First-principles data

| Crystal | Space group | Functional | Total magnetic moment per atom [μB per atom] |
|---|---|---|---|
| ThPbI6 | P-31c, trigonal | r2SCAN+rVV10 | 0.00 |